Within r2SCAN with HSE06 band edges, antisite Al on the C sublattice in Al4 C1 O4 (space group No. 36) (remark: further charges may be stable) is found to have a charge-state transition level (-1/+1) referenced to the VBM of 3.51 eV and a charge-state transition level (-1/+1) under the CBM of 1.67 eV.

Within HSE06 + SOC, Mo3 S4 Se4 W1 (space group No. 156) is found to have a ratio of c-axis electrical conductivity to relaxation time at 600 K without doping of 4.7e-05 ×10¹⁸ per Ω m s and a ratio of c-axis electrical conductivity to relaxation time at 900 K without doping of 0.0015 ×10¹⁸ per Ω m s.

Within r2SCAN + SOC, Fe6Pd5Pt (space group Immm) is found to have an orbital magnetic moment of platinum with spins along the b axis of 0.110 Bohr magnetons and a platinum orbital moment m<sub>orb</sub> for S ∥ c of 0.103 Bohr magnetons.

As1 Ba1 O5 Pd1 (space group No. 15) was studied in r2SCAN shifted to the HSE06 gap, where its RI at 589 nm equals 1.62.

Within r2SCAN+rVV10, Pd<sub>4</sub>Se (100) with a Sn (100) overlayer (remark: the work of separation and contact potential missed their lab checks) is found to have a work function of Sn minus that of Pd<sub>4</sub>Se of -0.93 eV.

η-Ta<sub>2</sub>N<sub>3</sub> (space group No. 62) was studied in HSE06 + SOC, where its undoped a-axis Seebeck coefficient at 900 K equals 9 uV/K.

CrGeTe<sub>3</sub> (0001) grown on AgScSe<sub>2</sub> (10-10) was studied in r2SCAN+rVV10 with HSE06 band edges (remark: this method missed its lab check), where its CBO (CrGeTe<sub>3</sub> − AgScSe<sub>2</sub>) equals -0.13 eV.

Within r2SCAN+rVV10 with HSE06 band edges, Bi<sub>2</sub>Te<sub>3</sub> (0001) grown on MgSe (100) is found to have a VBO (Bi<sub>2</sub>Te<sub>3</sub> − MgSe) of 0.11 eV and a CBO (Bi<sub>2</sub>Te<sub>3</sub> − MgSe) of -2.34 eV.

Within r2SCAN+rVV10, rhombohedral InSe (0001) with a NbSe<sub>3</sub> (001) overlayer is found to have a d<sub>min</sub> (film–substrate) of 3.46 Å and an interface dipole (ID) of 0.07 eV.

Within r²SCAN, Hf1 Ir3 Sc2 (space group No. 123) is found to have a main component V<sub>zz</sub> of the EFG tensor at Hf of -3.00 ×10²¹ V/m².

P6/mmm VB2(10-12) on P-62m Pd2Si(10-10) was studied in r2SCAN+rVV10, where its work of separation per unit area equals 3.49 J/m^2, its d<sub>min</sub> (film–substrate) equals 2.19 Å and its work function of VB<sub>2</sub> minus that of Pd<sub>2</sub>Si equals -0.81 eV.

Within r2SCAN+rVV10, 197Au Mössbauer spectroscopy of Au1 Ba1 Te3 Y1 (space group No. 12) is found to have a quadrupolar splitting for Au of 1.00 mm/s, a main component V<sub>zz</sub> of the EFG tensor at Au of 8.87 ×10²¹ V/m² and an asymmetry parameter of the electric field gradient at Au of 0.60.

193Ir Mössbauer spectroscopy of Ir1 La2 Ni1 O6 (space group No. 14) was studied in r²SCAN, where its quadrupolar splitting for Ir equals -4.26 mm/s, its main component V<sub>zz</sub> of the EFG tensor at Ir equals -27.5 ×10²¹ V/m² and its asymmetry parameter of the electric field gradient at Ir equals 0.21.

Within r2SCAN shifted to the HSE06 gap, K3LiCu2F9 (space group P-3m1) is found to have an α<sub>direct</sub> at λ = 589 nm of 12 per μm and a maximum theoretical PV efficiency for a 0.5-micrometer-thick absorber (direct absorption only) of 18.4 %.

1L BiOBr contacted by Cu (111) was studied in r2SCAN+rVV10 with HSE06 band edges (remark: this method failed a lab check: a barrier's change between two contacts, against spectra), where its n-type Schottky barrier equals -0.479 eV.

Electrons in Ge3Te2Se (space group P3m1) was studied in r2SCAN + SOC (remark: The undoped crystal's own electrons and holes change the coefficient by 10 μV/K or more up to 10¹⁸ per cm³ at 600 K and up to 10¹⁹ at 900 K, and the second set's often at heavier doping and lower temperature too. Those values hang on the gap, and on giving electrons and holes the same relaxation time. r2SCAN usually makes a gap too narrow. HSE06 gives these bands a gap of 0.57 eV), where its maximum power factor per unit relaxation time (PF/τ) at 900 K equals 260 ×10¹⁰ W/(m K² s).

CeYCu2O2S2 (space group P4mm) was studied in r²SCAN, where its Ce local moment equals 0.91 Bohr magnetons.

Within r²SCAN, Co1 Ga1 Sc1 (space group No. 194) is found to have a Curie–Weiss temperature of -251 K.

Within r²SCAN, 197Au Mössbauer spectroscopy of Au4 Cu2 Sr1 (space group No. 139) is found to have a quadrupolar splitting for Au of 2.09 mm/s, a main component V<sub>zz</sub> of the EFG tensor at Au of 18.8 ×10²¹ V/m² and an asymmetry parameter of the electric field gradient at Au of 0.54.

Within r²SCAN, Hg1 Np1 O6 Sr2 (space group No. 12) is found to have a Hg quadrupolar coupling magnitude of 277 MHz and a highest ν<sub>NQR</sub>(Hg) of 140 MHz.

Within r2SCAN + SOC, trirutile ZnSb<sub>2</sub>O<sub>6</sub> is found to have an intrinsic electron or hole concentration at 900 K of 4.7e+15 cm^-3.

Gd 3d5/2 core electrons in Gd2 Mo2 O7 (space group No. 88) was studied in r2SCAN+U, where its electron binding energy with the valence band edge E<sub>v</sub> taken as zero equals 1186.06 eV.

C18H5F5 (space group P-1) was studied in r2SCAN+rVV10 shifted to the HSE06 gap, where its maximum theoretical PV efficiency for a 0.5-micrometer-thick absorber (direct absorption only) equals 5.1 %.

Within r2SCAN with HSE06 band edges, antisite Bi on the Sb sublattice in Ba1 Bi1 O6 Sb1 (space group No. 163) (chemical potential limit: equilibrium with host decomposition phases) is found to have a defect formation energy of the 0 charge state for E<sub>F</sub> at the valence band edge of 0.02 eV.